Simulation summary

Calculations on the reaction GeH4(g) + H* → GeH3* + H2(g) (exchange with a surface group; the molecule's Ge atom gives one of its own H atoms to the leaving group, and takes the surface's) at a surface Si atom on Si(110) surface with H termination (1.25 nm² simulation cell) with transition-state theory on RPBE//r2SCAN+rVV10 (remark: not checked against measurements) yield a log10 of the gas-surface reaction rate in s⁻¹ per free site at a reactant gas pressure of 1 Torr and 400 °C of -10.3, a log10 of the gas-surface reaction rate in s⁻¹ per free site at a reactant gas pressure of 1 Torr and 600 °C of -6.6, a log10 of the gas-surface reaction rate in s⁻¹ per free site at a reactant gas pressure of 1 Torr and 800 °C of -4.3 and a log10 of the gas-surface reaction rate in s⁻¹ per free site at a reactant gas pressure of 1 Torr and 1000 °C of -2.6. With transition-state theory on HSE06-D3(BJ)//r2SCAN+rVV10, we obtain for the reaction O-H* + TiBr4 → O-TiBr3* + HBr (first ligand exchange) on α-cristobalite SiO2(101) with a single-silanol density of 4.9 nm⁻² (computational cell spanning 1.63 nm^2) (remark: r2SCAN+rVV10 missed its lab check on barriers) a log10 of the pseudo-first-order rate constant (s⁻¹) for reaction of a free site with the gas at 1 Torr and 100 °C of 2.6, a log10 of the pseudo-first-order rate constant (s⁻¹) for reaction of a free site with the gas at 1 Torr and 200 °C of 2.0, a log10 of the pseudo-first-order rate constant (s⁻¹) for reaction of a free site with the gas at 1 Torr and 300 °C of 1.6, a log10 of the pseudo-first-order rate constant (s⁻¹) for reaction of a free site with the gas at 1 Torr and 400 °C of 1.3, a log10 surface reaction rate constant (s⁻¹, from the adsorbed state, 100 °C) of 4.7 and a log10 surface reaction rate constant (s⁻¹, from the adsorbed state, 200 °C) of 6.2. With transition-state theory on HSE06-D3(BJ)//r2SCAN+rVV10, we obtain for the reaction SiH4(g) + H* → SiH3* + H2(g) (exchange with a surface group; the molecule's Si atom gives one of its own H atoms to the leaving group, and takes the surface's) at a surface Ge atom on H-covered Ge(001)-2×1 (2.56 nm² cell) (remark: not checked against measurements) a log10 of the gas-surface reaction rate in s⁻¹ per free site at a reactant gas pressure of 1 Torr and 300 °C of -13.5, a log10 of the gas-surface reaction rate in s⁻¹ per free site at a reactant gas pressure of 1 Torr and 400 °C of -10.6, a log10 of the gas-surface reaction rate in s⁻¹ per free site at a reactant gas pressure of 1 Torr and 500 °C of -8.5, a log10 k_ads→TS (k in s⁻¹) at 300 °C of -7.0, a log10 k_ads→TS (k in s⁻¹) at 400 °C of -3.8 and a log10 k_ads→TS (k in s⁻¹) at 500 °C of -1.5. With transition-state theory on RPBE//r2SCAN+rVV10, we obtain for the reaction C2H4(g) → C2H4* (addition to dangling bonds; one C atom bonds to each site) at two neighbouring atoms of a step's edge (bare C and bare C) on bilayer-stepped 4H-SiC(0001), otherwise H-saturated (2.62 nm² simulation cell) (remark: r2SCAN+rVV10 missed its lab check on barriers; a spin crossing wasn't calculated; a structure isn't fully relaxed; its electronic state is in doubt) a log10 of the gas-surface reaction rate in s⁻¹ per free site at a reactant gas pressure of 1 Torr and 1100 °C of -0.4, a log10 of the gas-surface reaction rate in s⁻¹ per free site at a reactant gas pressure of 1 Torr and 1350 °C of 0.2 and a log10 of the gas-surface reaction rate in s⁻¹ per free site at a reactant gas pressure of 1 Torr and 1600 °C of 0.6. Calculations on the etch step (*N)ZrF3 + H2O(g) → *NH + ZrF3(OH)(g) (H2O breaking the last Zr-N back bond; once the site has reacted with 2 HF; Zr in place of the reacting Si atom; the site also has a dative bond to *NH2) on β-Si3N4(0001) with 6.0 NH2 and 6.0 NH per nm² (1.50 nm² cell) with transition-state theory on HSE06-D3(BJ)//r2SCAN+rVV10 with a ωB97M-V cluster correction (remark: r2SCAN+rVV10 missed its lab check on barriers; the products lie above the transition state) yield a log₁₀[r(1 Torr, 25 °C)/s⁻¹] for reaction from the gas phase (r per free site) of -2.1, a log₁₀[r(1 Torr, 250 °C)/s⁻¹] for reaction from the gas phase (r per free site) of -0.7, a log₁₀[r(1 Torr, 600 °C)/s⁻¹] for reaction from the gas phase (r per free site) of 0.1, a log10 of the elementary-step rate constant in s⁻¹ from the adsorbed state at T = 25 °C of 1.7, a log10 of the elementary-step rate constant in s⁻¹ from the adsorbed state at T = 250 °C of 6.3 and a log10 of the elementary-step rate constant in s⁻¹ from the adsorbed state at T = 600 °C of 8.7. Calculations on the reaction SiH4(g) → SiH3* + H* (dissociative adsorption) at the two atoms of one dimer (bare Ge and bare Ge) on otherwise H-covered Si(001)-2×1 (2.36 nm² cell) with transition-state theory on RPBE//r2SCAN+rVV10 (remark: r2SCAN+rVV10 missed its lab check on barriers) yield a log10 of the gas-surface reaction rate in s⁻¹ per free site at a reactant gas pressure of 1 Torr and 400 °C of -2.4, a log10 of the gas-surface reaction rate in s⁻¹ per free site at a reactant gas pressure of 1 Torr and 600 °C of -1.0, a log10 of the gas-surface reaction rate in s⁻¹ per free site at a reactant gas pressure of 1 Torr and 800 °C of -0.2 and a log10 of the gas-surface reaction rate in s⁻¹ per free site at a reactant gas pressure of 1 Torr and 1000 °C of 0.5. With transition-state theory on rev-vdW-DF2//r2SCAN+rVV10, we obtain for the etch step CF4(g) → CF2 (on 1 O) + 2 F (each on 1 Ti) (CF4 breaking its C-F bond) on tetragonal SrTiO3(001) (clean, TiO2-terminated) (in-plane supercell area: 1.21 nm2) (remark: not checked against measurements) a log10 of the rate of passing over the activation barrier in s⁻¹ per available site, gas reactant at 1 Torr, 25 °C of -28.0, a log10 of the rate of passing over the activation barrier in s⁻¹ per available site, gas reactant at 1 Torr, 250 °C of -15.3, a log10 of the rate of passing over the activation barrier in s⁻¹ per available site, gas reactant at 1 Torr, 600 °C of -8.2, a log10 k_ads→TS (s⁻¹) at 25 °C, adsorbed state as reactant of -20.6 and a log10 k_ads→TS (s⁻¹) at 250 °C, adsorbed state as reactant of -6.8. With transition-state theory on ωB97M-V//r2SCAN+rVV10, we obtain for the ligand transfer F* + BBr3 → Br* + BFBr2, which hands Br to a top Hf atom (originally bonded to 6 F) on HfF4(100) (1.52 nm² cell) (remark: r2SCAN+rVV10 missed its lab check on barriers; a lower path may exist) a log10 of the rate of passing over the activation barrier in s⁻¹ per available site, gas reactant at 1 Torr, 150 °C of 3.8, a log10 of the rate of passing over the activation barrier in s⁻¹ per available site, gas reactant at 1 Torr, 250 °C of 3.1, a log10 of the rate of passing over the activation barrier in s⁻¹ per available site, gas reactant at 1 Torr, 350 °C of 2.7, a log10 k_ads→TS (s⁻¹) at 150 °C, adsorbed state as reactant of 9.3, a log10 k_ads→TS (s⁻¹) at 250 °C, adsorbed state as reactant of 10.0 and a log10 k_ads→TS (s⁻¹) at 350 °C, adsorbed state as reactant of 10.5. With transition-state theory on RPBE//r2SCAN+rVV10, we obtain for the reaction H2O(g) + H* → OH* + H2(g) (exchange with a surface group; the molecule's H atom bonds to the surface group's H atom, and the rest of the molecule stays on the surface) at a surface Ga atom on otherwise clean GaN(11-20) (computational cell spanning 1.14 nm^2) (remark: not checked against measurements; the barrier may be largely the molecule's release from another site) a log10 of the pseudo-first-order rate constant (s⁻¹) for reaction of a free site with the gas at 1 Torr and 700 °C of -1.0, a log10 of the pseudo-first-order rate constant (s⁻¹) for reaction of a free site with the gas at 1 Torr and 900 °C of -0.4, a log10 of the pseudo-first-order rate constant (s⁻¹) for reaction of a free site with the gas at 1 Torr and 1100 °C of 0.1, a log10 surface reaction rate constant (s⁻¹, from the adsorbed state, 700 °C) of 5.0, a log10 surface reaction rate constant (s⁻¹, from the adsorbed state, 900 °C) of 6.5 and a log10 surface reaction rate constant (s⁻¹, from the adsorbed state, 1100 °C) of 7.5.